{"compound": "Si(110) covered with hydrogen except at the reacting site", "system": "band of the bend of SiH bonded to three Si (the lower in wavenumber of 2 such; one mode per cell) at the reacting site before the step SiH3CH3(g) → SiH2CH3* + H* (at two bonded surface atoms (bare Si and bare Si)), 1.3 nm² per periodic cell", "method": "DFT (PBEsol)", "remark": "not checked against measurements; rough, from few k-points", "sum of the two in-plane components of the infrared intensity per cell [km/mol]": 70}
{"compound": "a-SiO2 with 4.1 surface OH sites per nm²", "system": "band of the antisymmetric Si-C stretch of CH3 bonded to Si (mixed with the skeletal bend at Si bonded to two C, Cl and O; rock of CH3 bonded to Si; one mode per cell) at the reacting site after the step O-H* + SiMe3Cl → O-SiMe2Cl* + CH4, 1.5 nm² per periodic cell", "method": "rev-vdW-DF2", "remark": "not checked against measurements; one small patch, and a learned potential made the glass; the product may have lower forms", "IR intensity per cell with the field normal to the surface [km/mol]": 3.3}